First-principles data

Y6Ta12ON23 (space group Cm, no. 8); HSE06 hybrid DFT; density of electronic states g(E) within roughly 0.4 eV on either side of the Fermi level: 0.137 states/eV per atom
CrPt6In (space group P4/mmm, no. 123), Pb substitutional on In, 1-in-4 replacement; r2SCAN meta-GGA; density of electronic states g(E) within roughly 0.4 eV on either side of the Fermi level: 0.892 states/eV per atom; spin polarization ratio near the Fermi energy: 39.10 %; total magnetization of the cell: 12.18 Bohr magnetons; highest spin moment of any atom: 3.149 Bohr magnetons
CaCoMnGe2 (space group I-4m2, no. 119); DFT (PBEsol); density of electronic states g(E) within roughly 0.4 eV on either side of the Fermi level: 0.605 states/eV per atom; spin polarization ratio near the Fermi energy: -23.17 %; highest spin moment of any atom: 2.399 Bohr magnetons
Pd2B (space group Pnnm, no. 58), W substitutional on Pd, 1-in-16 replacement; r2SCAN+SOC; density of electronic states g(E) within roughly 0.4 eV on either side of the Fermi level: 0.323 states/eV per atom